DFT results

- BaLa2Se3 [P-3m1]: optB88-vdW density of electronic states g(E) within roughly 0.2 eV on either side of the Fermi level 0.476 states/eV per atom
- V6CN2 [P312]: HSE06 hybrid DFT density of electronic states g(E) within roughly 0.2 eV on either side of the Fermi level 0.328 states/eV per atom, isotropic shear modulus μ (Hill approximation) 163.8 GPa, aggregate Young's modulus Y (VRH) 416.1 GPa, elastic constant C11 516.7 GPa, elastic constant C12 186.0 GPa, elastic constant C13 195.0 GPa
- RuCuAl2 [R3m]: DFT (PBEsol) density of electronic states g(E) within roughly 0.2 eV on either side of the Fermi level 0.519 states/eV per atom, isotropic shear modulus μ (Hill approximation) 65.07 GPa, aggregate Young's modulus Y (VRH) 170.5 GPa, elastic constant C11 225.3 GPa, elastic constant C12 102.0 GPa, elastic constant C13 103.3 GPa
- Sc2Au3Ag [P4mm]: DFT-LDA density of electronic states g(E) within roughly 0.2 eV on either side of the Fermi level 0.342 states/eV per atom
- FeCo3Ni2 [P2/m]: r2SCAN meta-GGA density of electronic states g(E) within roughly 0.2 eV on either side of the Fermi level 0.823 states/eV per atom, spin polarization near the Fermi level -66.81 %, maximum spin magnetic moment on a single atom 2.921 Bohr magnetons
- V5RuSi2 [P-4m2]: HSE06 hybrid DFT density of electronic states g(E) within roughly 0.2 eV on either side of the Fermi level 0.356 states/eV per atom
- TaNb5N3 [Cm]: optB88-vdW density of electronic states g(E) within roughly 0.2 eV on either side of the Fermi level 0.392 states/eV per atom
- Ru2Ni [I4/mmm]: r2SCAN meta-GGA density of electronic states g(E) within roughly 0.2 eV on either side of the Fermi level 1.181 states/eV per atom, mean Fermi speed 3.848 10⁵ m/s, polarization-averaged intraband plasma energy 6.672 eV, ω_p (basal plane) 7.281 eV, free-carrier plasma energy in the c direction 5.248 eV, ρ × λ (directional average) 5.026 10⁻¹⁶ Ω m²